With DFT (r2SCAN), we obtain for Sc2HfLa6 (No. 71) an average distance from Hf to its 12 nearest neighbors of 3.489 Å.